Calculated properties

tetragonal BaAl₂Sn₂ [P4/nmm] was studied in r2SCAN meta-GGA, where its unit-cell edge length a equals 5.112 angstrom, its lattice constant c equals 10.56 angstrom, its density equals 5.158 g/cc, its average nearest-neighbour interatomic distance equals 2.978 angstrom and its shortest interatomic contact equals 2.757 angstrom. Within r2SCAN meta-GGA, Ge substituting for Sn in LaIr2SnSb [Cmme] (1 in 6) is found to have a unit-cell edge length a of 6.255 angstrom, a unit-cell edge length b of 6.269 angstrom, a lattice constant c of 10.94 angstrom, an average nearest-neighbor distance at the 4-coordinate dopant site of 2.539 angstrom and a relative change in mean atomic volume of -1.093 %. A (100)-oriented film of YMnSiN (slab thickness of about 7 Å, indexed in the ordered cell, Mn atoms nearest the surface replaced with Ni) was studied in HSE06 hybrid DFT, where its calculated energy band gap equals 0.00 eV. Zr at the Ti position in cubic Cs₂TlTiCl₆ [Fm3̄m] (substitution level 1/4) was studied in CAM-B3LYP (remark: doubtful), where its calculated largest gap near E_F equals 3.224 eV. Within r2SCAN meta-GGA, monoclinic Ba₂C₂Cl [C2/c] is found to have an average bond length from Cl to its 6 closest atoms of 3.333 angstrom. The (010) facet of orthorhombic Co₅Pt₆Cu [Cmmm] (5.7 Å thick) was studied in DFT (PBEsol), where its E_vac − E_F equals 5.30 eV. tetragonal Y₅NiAu₄ [P4/mmm] was studied in DFT-LDA (remark: doubtful: it includes the strain energy of another functional's geometry), where its ΔE_f equals -0.74 eV/atom. Within r2SCAN meta-GGA, monoclinic BaSrPbGe [C2] is found to have a N(E) within ~0.4 eV of E_F of 0.372 states/eV per atom. Within DFT (PBEsol), monoclinic Mg₃Hf₂TiN₆ [C2/m] is found to have a ΔE_f of -1.50 eV/atom. Mn at the Zr position in B1 zirconium(IV) carbide (substitution level 1/16) was studied in HSE06 hybrid DFT (remark: doubtful: it includes the strain energy of another functional's geometry), where its substitution energy E_sub equals 4.31 eV. Within r2SCAN meta-GGA, Cl substituting for I in CsCaI3 [R-3c] (1 in 18) (remark: doubtful: the cells may differ in a second way, such as a distortion that only some of them made, so their differences needn't come from the stated change) is found to have a calculated largest gap near E_F of 4.348 eV and a calculated E_LUMO − E_HOMO of 4.348 eV. Within HISS, the (100) facet of tetragonal Pb₃SnSe₄ [I4/mmm] (6.1 Å thick) is found to have a calculated energy band gap of 1.82 eV. Within HSE06 hybrid DFT, a neutral Ga vacancy in Ba3GaO5 [I4/mcm] (36-atom cell) is found to have a N(E) within ~0.4 eV of E_F of 0.466 states/eV per atom. monoclinic AgCu₇ [P2/m] was studied in DFT (PBEsol), where its N(E) within ~0.4 eV of E_F equals 0.293 states/eV per atom. Within TM, Hf2Cr3Ir [P63/mmc] (remark: doubtful: it includes the strain energy of another functional's geometry) is found to have a ΔE_f of -0.34 eV/atom. The (100) surface of Pu2Ni2Sn [P4/mbm] (3.5 Å film) was studied in MACE-MPA-0 (machine-learned potential) (remark: not the ground state), where its γ_surf equals 1.15 J/m^2. The (0001) facet of rhombohedral Fe₃Ni [R3̄m] (4.8 Å thick) was studied in PBEsol+DMFT, where its largest long-lived d-shell local moment in the paramagnetic state equals 2.728 Bohr magnetons and its maximum instantaneous local moment of a d shell equals 2.869 Bohr magnetons. Within HSE06+D3, monoclinic Nb₃VS₁₀ [Pm] is found to have an average bond length from Nb to its 5 closest atoms of 2.375 angstrom. Au at the Ag position (site 1 of 2) in tetragonal PtAg₃ [I4/mmm] (substitution level 1/24) was studied in PET-OMat-S (machine-learned potential), where its substitution energy E_sub equals -0.12 eV. Within r2SCAN+D3(BJ), monoclinic Sb₄Sc₃BiSe₆Te₆ [Pm] is found to have a CBM effective mass of 0.25 m_e. rhombohedral Ba₂Pd₆GeAs [R3̄m] was studied in DFT (PBEsol), where its ΔE_f equals -0.63 eV/atom. Within rVV10, I substituting for Te (next to 1 Sn, 1 Ti and 1 Zr) in Zr2TiSnTe8 [P2/m] (1 in 16) is found to have a N(E) within ~0.4 eV of E_F of 0.453 states/eV per atom. Within r2SCAN meta-GGA, TiNiCu2 [P21/m] is found to have a volume per atom of 12.4 Å3/atom. A neutral Se-on-Te antisite defect (site 2 of 3) in monoclinic ordered GaTe₀.₃₇₅Se₀.₆₂₅ [Pm] (32-atom supercell, referenced to the pure elements) was studied in HSE06+D3(BJ) (remark: doubtful: it includes the strain energy of another functional's geometry), where its formation energy equals -0.60 eV.